Calculated properties

According to PET-OMAD-S (machine-learned potential), GeSiO4 (space group No. 13) (biaxial ε_∥ = +1%, (001) plane) has an E_strained − E_unstrained of 2.656 meV per atom and a mean biaxial stress (tension positive) of 4.930 GPa.
At the SevenNet-0 (machine-learned potential) level, Sc2InGaO6 (space group No. 164) (biaxial ε_∥ = -2%, (0001) plane) shows an E_strained − E_unstrained of 12.58 meV per atom and a mean biaxial stress (tension positive) of -8.243 GPa.
At the MACE-MPA-0+D3(BJ) (machine-learned potential) level, AgAl5Se8 (space group No. 216) (biaxially strained by -4.5% in the (001) plane, cell otherwise fixed) shows an E_strained − E_unstrained of 49.13 meV per atom and a mean biaxial stress (tension positive) of -9.044 GPa.
According to MACE-MPA-0 (machine-learned potential), GeSi5N8 (space group No. 82) (biaxial ε_∥ = +2%, (001) plane) has an E_strained − E_unstrained of 8.659 meV per atom and a mean biaxial stress (tension positive) of 6.906 GPa.